DFT results

Formula & Case & Functional & Remark & C_Q(⁶⁷Zn) [MHz] & EFG asymmetry parameter η \\
\hline
amorphous Ga-Zn mixed oxide with a molar Ga-to-Zn ratio of 1:5 & Zn atom (bonded to 3 O and 1 H; to 4 O without the defect; 1.65 Å from the defect) at an O vacancy holding one H (charge -1; as H on metal; the missing O was bonded to 4 Zn; nearest metals Zn at 1.9 Å, Zn at 2.0 Å, Zn at 2.1 Å, Zn at 2.2 Å and Zn at 3.4 Å) & r²SCAN & such values missed their lab check; a learned potential made the glass; it may ionize in a larger cell; metals trap two of the electrons, and in HSE06 such forms are almost never as stable as charge +1; the sign means little, as η is near 1 & 14.5 & 0.99 \\